r²SCAN+rVV10 run on C22H28CoN2O10 (#2) finished: N magnetic moment = 0.03 μ_B, Co magnetic moment = 2.58 μ_B
r²SCAN+U run on potassium beryllium vanadium fluoride KBe2VF8 (#148) finished: V magnetic moment = 1.55 μ_B